Calculated properties

MnPd5S (manganese palladium sulfide) in P4/mmm by r2SCAN meta-GGA => density of electronic states g(E) within roughly 0.4 eV on either side of the Fermi level 0.395 states/eV per atom, spin polarization near the Fermi level 10.83 %, max. atomic spin moment ms 4.408 Bohr magnetons
Mg-La-Au-In compound Mg3La3Au2In in P-62m, (10-10)-oriented surface, 19.6 Å thick film by MS-B86bl => vacuum work function 2.6 eV